Simulation summary

ordered Ta4AlSi0.5Ge0.5 (P422); WC (remark: doubtful: it includes the strain energy of another functional's geometry); mixing energy relative to Ta4AlSi and Ta4AlGe in the I422 structure: -3.228 meV per atom